Calculated properties

formula; symmetry; system; theory; remark; result
near-interface O interstitial in the o-Hf0.5Zr0.5O2(100)/a-SiO2 stack; -; 0.4 Å into the orthorhombic Hf0.5Zr0.5O2 from interface 2, bonded to 1 Hf + 1 Si + 1 Zr at charge +2, bonded to 1 Hf + 1 Si + 1 Zr at charge -2, Fermi level at the VBM of orthorhombic Hf0.5Zr0.5O2, against O2 molecules; HISS; "one site in one model; the defect moves or rebonds away from this site; not checked against measurements"; "formation energy (charge +1) -1.52 eV; formation energy (charge 0) 0.51 eV; formation energy (charge -1) 4.56 eV; formation energy (charge -2) 6.54 eV"
one Ni adatom on strained W(110) (εxx = εyy = +1.5%); -; -; r²SCAN+rVV10; not checked against measurements; hopping diffusion barrier in the easiest direction 0.486 eV
amorphous phase of In-Ga-Zn-O with 4:1:1 cation stoichiometry; -; "Ga atom (bonded to 5 O; 3.87 Å from the defect) at an O vacancy with one H 4.1 Å away (charge -1; as H on metal; the missing O was bonded to 3 In and 1 Ga; the metals nearest to the vacant site are In at 1.6 Å, In at 1.7 Å, In at 2.5 Å, In at 3.3 Å and In at 3.4 Å)"; DFT-r2SCAN; "such values missed their lab check; a learned potential made the glass; it may ionize in a larger cell; metals trap two of the electrons, and in HSE06 such forms are almost never as stable as charge +1"; "quadrupole coupling C_Q of ⁷¹Ga 14.5 MHz; field-gradient asymmetry η 0.51"
vapor-phase conversion of TiH2Cl2 and SiH4 into TiH3Cl and SiH3Cl by exchange of ligands; -; -; collision-limit rate theory on PW6B95-D3(BJ)//ωB97X-D3(BJ); "not checked against measurements; no saddle was found, and the real rate may be far lower; the pair may lose H2 instead; one step's saddle wasn't found in DFT"; "log10 of an upper bound on the rate constant in cm³ molecule⁻¹ s⁻¹ (100 °C, high-pressure limit) -26.2; log10 of an upper bound on the rate constant in cm³ molecule⁻¹ s⁻¹ (200 °C, high-pressure limit) -22.5; log10 of an upper bound on the rate constant in cm³ molecule⁻¹ s⁻¹ (300 °C, high-pressure limit) -20.1; log10 of an upper bound on the rate constant in cm³ molecule⁻¹ s⁻¹ (400 °C, high-pressure limit) -18.3"
fluorinated monoclinic ZrO2(-111), with 18.0 F per nm²; -; recoil ejection of F from the surface, kick along the outward normal to the F atom, which has 2 F-Zr bonds to the surface and lies 0.86 Å below the highest atom, 1.33 nm² cell at 0 K, one trajectory after a recoil of 8.146 eV; r²SCAN molecular dynamics; -; "greatest force pulling the F back 3.82 eV/Å; rise of the F at the greatest force 0.63 Å; angle of its flight from the normal (as the F comes clear) 15 degrees; kinetic energy of its lateral motion (as the F comes clear) 0.10 eV; kinetic energy of the slab (as the F comes clear) 0.62 eV; largest displacement in the slab (as the F comes clear) 0.68 Å"
tantalum(IV) carbide; Fm-3m, #225; I bound to the Ta vacancy; r²SCAN+rVV10 on rescaled r²SCAN geometries; "not checked against measurements; the small cell strains the interstitial, raising its energy"; "log10 of the vacancies per host atom needed to trap half of the I (100 °C) -101.6; log10 of the vacancies per host atom needed to trap half of the I (400 °C) -56.1; log10 of the vacancies per host atom needed to trap half of the I (800 °C) -35.0"
elementary step Rh(CH2CHCH2)(CO)2* → Rh(CH2CCH2)(CO)2* + H* on the Rh-precovered (20.2 per nm²) Si-terminated RhSi(011) surface of MnP type, axes b < a < c; -; 1.58 nm² cell; rev-vdW-DF2; "this method missed its lab check on clean surfaces' barriers; the surface itself rearranges"; "energy of the transition state relative to the gas-phase reactant -3.67 eV; energy of the transition state less that on the clean surface, both relative to the gas -2.65 eV"
polar orthorhombic (Pca21) ZrO2 with Ho on 6.25% of the cation sites and compensating vacancies on 1.56% of the O sites; -; stress-free, one quasi-random Zr30Ho2O63 cell, single domain, axis 1 the long one and 3 along the polarization as counted from fluorite; DFT (LDA); not checked against measurements; "piezoelectric constant d33 -3.5 pm/V; piezoelectric constant d31 0.8 pm/V; piezoelectric constant d32 -3.4 pm/V; piezoelectric constant d15 -1.0 pm/V; piezoelectric constant d24 9.6 pm/V; piezoelectric constant d33,f of a clamped film (along c) -4.41 pm/V"
C diffusion along the coincidence interface of Cu(111) with C-terminated 3C-SiC(-1-1-1); -; matched at 13:9 surface cells, rotated by 13.9°, SiC strained by -1.4% and -1.4%; DFT-PBEsol; "the same calculation in r2SCAN missed its lab check; an idealized interface"; "energy of the substitutional C above the most stable state of C there 0.06 eV; energy of the interstitial C above the most stable state of C there 0.00 eV"
aqueous conversion of [Pb(C3H4N2)2(H2O)4]²⁺ (distorted pentagonal pyramidal, singlet, ligand bound by 2 ring N, protonated at ring N ×2) to [Pb(C3H4N2)2(H2O)3]²⁺ (square pyramidal, singlet, ligand bound by 2 ring N, protonated at ring N ×2); -; "balanced by liquid water; ligand, in any protonation state: pyrazole"; ωB97M-V/SMD//B3LYP-D4 with no outer waters; not checked against measurements; standard Gibbs energy change at 25 °C -11.6 kJ/mol
wurtzite ZnO alloyed with Co at 4.17% of the cation sites; -; stress-free, one quasi-random Zn46Co2O48 cell; r²SCAN+rVV10; -; "mean Bader charge of Zn 1.29 e; mean Bader charge of Co 1.28 e; mean Bader charge of O -1.29 e"
Ge(110):H (1 H per top Ge); -; "etch step (*Ge)(*GeH)GeF2 + HCl(g) → (*GeH)GeClF2 + *GeH (HCl breaking the Ge-Ge back bond; once the site has reacted with 1 HF), 1.36 nm² cell"; transition-state theory on RPBE//r²SCAN+rVV10; r2SCAN+rVV10 missed its lab check on barriers; "log10 of the rate of crossing the barrier in s⁻¹ (from the gas at 1 Torr, per free site, 25 °C) -26.8; log10 of the rate of crossing the barrier in s⁻¹ (from the gas at 1 Torr, per free site, 250 °C) -14.0; log10 of the rate of crossing the barrier in s⁻¹ (from the gas at 1 Torr, per free site, 600 °C) -7.1"
alpha-aluminum(III) oxide; R-3c, #167; Ge-O pair (Ge_Al–O_i), in its lowest form at each charge; DFT-r2SCAN; not checked against measurements; "relaxation volume (charge -1, Fermi level at the valence band top) 10.7 Å³; relaxation volume (charge -1, Fermi level at the conduction band bottom) 2.8 Å³; slope of the formation energy with tensile biaxial strain in the (001) plane (charge -1, Fermi level at the valence band top) -411 meV/%; slope of the formation energy with tensile strain under uniaxial stress along [100] (charge -1, Fermi level at the valence band top, minimum over orientations) -156 meV/%; slope of the formation energy with tensile strain under uniaxial stress along [100] (charge -1, Fermi level at the valence band top, maximum over orientations) -127 meV/%"
zirconium disilicide; Cmcm, #63; C49 structure, axes c < a < b, in tension along [010], other stresses relaxed; DFT-r2SCAN; -; "transverse strain (along [100], at 15% tensile strain) -3.0 %; transverse strain (along [100], at 17.5% tensile strain) -3.5 %; transverse strain (along [100], at 20% tensile strain) -3.9 %; transverse strain (along [100], at 22.5% tensile strain) -4.6 %"
NH2* → NH* + H* step on an Mo(321) surface pre-dosed with 14.4 NH per nm²; -; 1.11 nm² cell; rev-vdW-DF2; "the barrier may be too high, as the path starts above the reactants' lowest state; the layer rearranges into a higher form than its reference, and a lower one may exist; the search may have missed a lower arrangement of the layer"; "N-H distance in the transition state (breaking bond) 1.24 Å; magnitude of the transition state's imaginary frequency (rigid slab) 961 cm-1; net Bader charge on the adsorbate in the transition state -0.68 e; zero-point correction to the forward barrier -0.16 eV"
the gas-phase protolysis GeClF3 + HF → GeF4 + HCl; -; -; transition-state theory with Eckart tunneling on r²SCAN-D4//ωB97X-D3(BJ); the same calculation in ωB97M-V missed its lab check on rates; "log10 of the rate constant in cm³ molecule⁻¹ s⁻¹ (100 °C, high-pressure limit) -23.2; log10 of the rate constant in cm³ molecule⁻¹ s⁻¹ (200 °C, high-pressure limit) -21.1; log10 of the rate constant in cm³ molecule⁻¹ s⁻¹ (300 °C, high-pressure limit) -19.7; log10 of the rate constant in cm³ molecule⁻¹ s⁻¹ (400 °C, high-pressure limit) -18.7"
gaseous TiMeCl2; -; name: dichloro(methyl)titanium; binary-encounter-Bethe (BEB) theory on G0W0 levels//ωB97X-D3(BJ); not checked against measurements; "total electron-impact ionization cross section at 70 eV 13.8 Å²; total electron-impact ionization cross section at 100 eV 13.3 Å²; total electron-impact ionization cross section at 200 eV 10.5 Å²; total electron-impact ionization cross section at 500 eV 6.08 Å²; total electron-impact ionization cross section at 1000 eV 3.67 Å²"
Al2Se3 (monolayer, structure type α-In2Se3); -; uniform polarization reversal at fixed lattice, starting with the fourfold metal below and sixfold above, s is the path length over all atoms; r²SCAN+rVV10; not checked against measurements; "energy relative to the start at s = 0.28 Å 8.7 meV per 5-atom cell; energy relative to the start at s = 0.57 Å 30.1 meV per 5-atom cell; energy relative to the start at s = 0.87 Å 58.4 meV per 5-atom cell; energy relative to the start at s = 1.18 Å 87.4 meV per 5-atom cell; energy relative to the start at s = 1.49 Å 112.4 meV per 5-atom cell; energy relative to the start at s = 1.82 Å 129.9 meV per 5-atom cell"
gaseous Mn(OH)(CO)3; -; name: tricarbonyl(hydroxo)manganese; CCSD(T)//ωB97X-D3(BJ); "not checked against measurements; a large triples correction"; adiabatic ionization energy 7.38 eV
am-SiO2 with a surface OH concentration of 4.1 per nm²; -; "N atom (in a molecule with no bond to the surface; bonded to 2 C and Hf; one of 3 alike) of intact adsorbed HfCp(NMe2)3, coverage 0.69 per nm²"; PBEsol ΔSCF on r²SCAN+rVV10 geometries; "not checked against measurements; one small patch, and a learned potential made the glass; the surface is metastable, as it has a lower form; at best metastable, as a reacted form is lower"; core-level N 1s binding-energy shift (relative to N bonded to 2 C and Hf in gaseous HfCp(NMe2)3, a mean over 3 such atoms) 0.52 eV
Al(C2H5)3 on the Al/Rh-terminated (110) surface of RhAl at an initial CH2CHCH2 coverage of 3.0 nm⁻²; -; 1.01 nm² cell; RPBE//rev-vdW-DF2; "the same calculation in rev-vdW-DF2 missed its lab check on clean surfaces; it may split as it lands"; "adsorption energy (negative if bound) 0.92 eV; change in adsorption energy from the clean surface (positive if weaker) 1.08 eV"
amorphous In-Ga oxide (In:Ga = 1:5); -; "In atom (neighbours O at 2.14, 2.17, 2.24, 2.25 and 2.40 Å; H at 1.72 Å; nearest metal Ga at 3.11 Å; 1.72 Å from the defect) at interstitial H (charge -1; as H on metal; nearest metals In at 1.7 Å, Ga at 2.3 Å, Ga at 2.7 Å, Ga at 2.9 Å and Ga at 3.0 Å)"; LAK ΔSCF on r²SCAN geometries; "not checked against measurements; a learned potential made the glass; usually not the lowest form at this charge; includes a lasting rearrangement of the glass; without the cell's charged background, about 0.2 eV higher per unit of positive charge"; core-level In 3d binding-energy shift (relative to its element's mean in the defect-free film) -0.60 eV
the reaction HI* → H* + I* on Si-terminated NiSi2(111) precovered with 6.9 I per nm²; -; 1.15 nm² cell; rev-vdW-DF2; "this method missed its lab check on clean surfaces' barriers; an adsorbed state may be short-lived"; activation barrier from the adsorbed reactant 0.50 eV
O-terminated TiN(111) (1 ML of O on the sites of the next N layer, with H on one third of the O atoms); -; "C atom (in C12H35HfN4; bonded to 3 H and N; one of 4 alike) of reacted Hf(NEtMe)4 (turned into C12H35HfN4 (with H3 from the slab, on O)), coverage 0.62 per nm²"; r²SCAN ΔSCF on r²SCAN+rVV10 geometries; "not checked against measurements; an idealized termination; other products may be lower; the hole is probably overscreened in this small cell"; "core-level C 1s binding-energy shift (relative to C bonded to 3 H and N in gaseous Hf(NEtMe)4, a mean over 4 such atoms, after adding the adsorbate-free surface's work function) -0.26 eV; final-state (screening) part of the C 1s shift (relative to C bonded to 3 H and N in gaseous Hf(NEtMe)4, a mean over 4 such atoms, after adding the adsorbate-free surface's work function) -1.51 eV"
second transition state in the aqueous cleavage of the Si-H bond of Si(SiH3)(OH)2-H (a cluster model of silicon) by NH2O⁻; -; "3 further explicit waters, etchant at 1 mol/L, associative path; at this point: Si-H breaks"; B3LYP-D4/C-PCM; -; "Si-H distance (bond to the leaving group) 2.651 Å; magnitude of the imaginary frequency 164 cm-1"
beta-gallium sesquioxide; C2/m, #12; Al-Li pair (Al_Ga–Li_Ga), charge -1, spin 1/2, on the Ga site with 4 O at a mean 1.84 Å and the Ga site with 6 O at a mean 2.00 Å, about C1 symmetry, nucleus: Al with 6 O at 1.78 to 2.05 Å, part of the defect, 4.31 Å from the atom with the most spin; DFT-HSE06; the isotropic part lacks core polarization; "isotropic ²⁷Al hyperfine coupling a -0.61 MHz; axial ²⁷Al hyperfine coupling b (A∥ = a + 2b) 0.25 MHz"
bare GaSb(110); -; "etch step *GaF + HF(g) → *GaF-F + H (on 1 Sb), where F is shared with Ga (HF splitting its H-F bond; once the site has reacted with 1 HF), 1.58 nm² cell"; r²SCAN+rVV10; charges from the smooth valence density; "total Bader charge of the atoms that came from the gas (at the transition state) -0.56 e; total Bader charge of the atoms that came from the gas (with the products adsorbed) -0.97 e"
non-crystalline In-Ga oxide of metal composition In:Ga = 3:1; -; "O atom (bonded to 3 In and 1 Ga; 2.58 Å from the defect) at an O vacancy with one H 3.2 Å away (charge -1; as H on metal; the missing O was bonded to 4 In; the metals nearest to the vacant site are In at 1.8 Å, In at 1.8 Å, In at 2.4 Å, In at 3.8 Å and In at 3.8 Å)"; DFT-r2SCAN; "such values missed their lab check; a learned potential made the glass; metals trap two of the electrons, and in HSE06 such forms are almost never as stable as charge +1"; "quadrupole coupling C_Q of ¹⁷O -3.57 MHz; field-gradient asymmetry η 0.47"
F diffusion along the coincidence interface of Rh(111) with N-terminated wurtzite AlN(000-1); -; matched at 4:3 surface cells, rotated by 30°, AlN strained by -0.1% and -0.1%; DFT-r2SCAN; "this method missed its lab check; an idealized interface"; "activation energy including any defect formation (along [-101]) 1.54 eV; activation energy including any defect formation (along [1-21]) 1.54 eV; activation energy in the easiest direction minus the bulk's -0.92 eV; activation energy in the easiest direction minus the bulk's, plus the segregation energy -2.94 eV"
non-crystalline Al3O3N; -; reaction Al-O + NH3 → Al-NH2 + H-O of one molecule with one Al-O bond, at one 1.78 Å bond picked for a low transition state and for a low product, with the attacked Al bonded to 4 O and 1 N, and the leaving O to 3 Al at angles of 131° and 134° to the bond; rev-vdW-DF2 on r²SCAN+rVV10 geometries; "barely checked against measurements; a learned potential made the glass; other bonds change too; probably about 0.2 eV too low, to judge by coupled cluster on molecules; the search is unsure in glasses with a metal; the attacked bond doesn't fully break"; transition-state energy (relative to the free gas and the empty glass) 1.45 eV
isolated S adatom on Nb(110); -; -; r²SCAN+rVV10; not checked against measurements; adsorption energy from the free atom (negative if bound) -6.798 eV
Ta2AlC; P63/mmc, #194; Bi dopant on a Ta site; PBEsol on r²SCAN geometries; not checked against measurements; solution energy (against bulk Bi and bulk Ta) 5.11 eV